Simulation summary

We ran LAK on tetragonal zirconia (ε_[001] = -0.5%, uniaxial) (remark: doubtful) and found that its hole mass (harmonic mean over directions) is 1.496 m_e. When α-AgSbS2 (C2/c) (+1.5% uniaxial strain along [001], other dimensions held) is calculated with DFT (r2SCAN), the hole mass (harmonic mean over directions) is 0.979 m_e, the energy relative to the unstrained cell is 0.748 meV/atom and the uniaxial stress, positive in tension is 0.719 GPa. When HfTiO₄ (hafnium titanate) (No. 31) (external pressure of 20 GPa) is calculated with SCAN, the hole mass (harmonic mean over directions) is 3.783 m_e. When InSb3S6 (R3m) is calculated with PBE+D3, the hole mass (harmonic mean over directions) is 0.733 m_e.